| formula | system | method | remark | reaction barrier with respect to the adsorbed initial state [eV] | transition state energy ETS referenced to the non-interacting reactants [eV] | backward activation energy from the adsorbed product complex [eV] | overall energy barrier including desorption (largest rise from any state to a subsequent one) [eV] |
|---|---|---|---|---|---|---|---|
| H-covered Si(001)-2×1 | reaction Ga(CH3)3(g) + H* → Ga(CH3)2* + CH4(g) (exchange with a surface group; the two bonds swap partners) at a surface Ge atom next to Si, 2.36 nm² cell | HSE06-D3(BJ)//r2SCAN+rVV10 | not checked against measurements | 0.90 | 0.36 | 1.78 | 0.90 |